1. ordered Mg0.25Cd0.75O (P-43m): PET-OMAD-S (machine-learned potential) modulus of rigidity (Hill average) 23.10 GPa, VRH-averaged elastic modulus E 64.67 GPa, C11 123.4 GPa, C12 99.18 GPa, C44 35.57 GPa, Voigt-Reuss-Hill Poisson ratio ν_VRH 0.400
2. In2AlNSb2 (I-4m2): hybrid DFT (HSE06) (remark: doubtful: the cell is unstable against strain in DFT) modulus of rigidity (Hill average) 28.83 GPa, VRH-averaged elastic modulus E 75.51 GPa, C11 113.8 GPa, C12 37.89 GPa, C13 51.20 GPa, C33 87.15 GPa
3. Zn2CoSn (P63/mmc): MACE-MPA-0 (machine-learned potential) modulus of rigidity (Hill average) 34.88 GPa, VRH-averaged elastic modulus E 94.49 GPa, C11 179.5 GPa, C12 122.8 GPa, C13 58.30 GPa, C33 156.5 GPa
4. Sr2RhZn (R3m): MACE-MPA-0 (machine-learned potential) modulus of rigidity (Hill average) 11.13 GPa, VRH-averaged elastic modulus E 28.69 GPa, C11 58.30 GPa, C12 28.74 GPa, C13 7.04 GPa, C33 26.88 GPa